Compound	Space group	System	Method	Energy released on CH4 uptake [eV per molecule]	Relative mass taken up as CH4 in the first step [%]	Energy released on O2 uptake [eV per molecule]	Relative mass taken up as O2 in the first step [%]
V5ReSi2	P-4m2	species: CH4 O2	r²SCAN	0.53	1.5	8.22	16.7